Calculated properties

r2SCAN gives Sc4Se5S [C2/m] a volume per atom of 23.8 A^3/atom. r2SCAN+rVV10 predicts that RbLiSe [P4/nmm] has a volume per atom of 26.0 A^3/atom.